Simulation summary

We ran GGA-PBEsol on the (010) surface of In3Al2GaN6 (Cm) (14.9 Å film) and found that its surface energy σ is 1.5 J m-2.
We ran GGA-PBE on the (11-20) surface of GeSi3C3Sn (P3m1) (5.1 Å film) and found that its surface energy σ is 1.0 J m-2.
When a sheet of MoReS4 (Pmmn) (1 layer) is calculated with PBE+D3(BJ), the workfunction is 4.5 eV.
When a neutral Ge self-interstitial in LaAl2Ge2 (#164) (biaxial ε_∥ = -1.5% on (0001), 45 atoms/cell) is calculated with GGA-PBEsol, the maximum host-atom displacement is 0.219 angstrom.